DFT results

compound, system, theory, remark, result
ferroelectric orthorhombic HfO2, "complex of O-site N and O-site C, charge -1, at a 4-fold site of O, C1 symmetry, local vibrational mode: the only one, mainly a stretch of Hf-C", r²SCAN, "its lab check passed, but had no case like this; may lie within the host's longitudinal optical band", harmonic wavenumber shift Δν for ¹⁵N-for-¹⁴N substitution at the defect's nitrogen atom -4.1 cm-1; harmonic isotopic shift on replacing a nearby ¹⁶O with ¹⁸O -3.2 cm-1
α-cristobalite SiO2(101) with a single-silanol surface concentration of 4.9 × 10¹⁴ cm⁻², "reaction O-AlMeCl* + N2H4 → O-AlCl(NHNH2)* + CH4 (co-reactant's ligand exchange; following O-H* + AlMe2Cl → O-AlMeCl* + CH4; the grafted Al is bonded to one O and one OH of the surface), 1.63 nm² cell", rev-vdW-DF2//r2SCAN+rVV10, not checked against measurements, "reaction energy from separated reactants to separated products -0.74 eV; final-state energy with the by-product desorbed, referenced to the isolated reactants (best site found) -1.22 eV; net energy change for adsorption plus surface reaction, starting from separated reactants and excluding product desorption -0.91 eV; E_des of the gas-phase product 0.17 eV"